Cd5MgSSe5 in P3m1; GLLB-SC; electron effective mass m* 0.13 m0
Cl3GeRb in Amm2, no. 38; r2SCAN meta-GGA; E_f -1.45 eV/atom
Pt7W in I4/mmm, no. 139; MACE-MPA-0 (machine-learned potential); E_f -0.17 eV/atom
GdZnSi in P-6m2; DFT (PBEsol); elastic stiffness constant C12 59.05 GPa; elastic stiffness constant C13 43.07 GPa; elastic stiffness constant C33 129.9 GPa; elastic stiffness constant C44 71.52 GPa; highest spin moment of any atom 7.050 μB; Poisson's ratio (Voigt–Reuss–Hill average) 0.193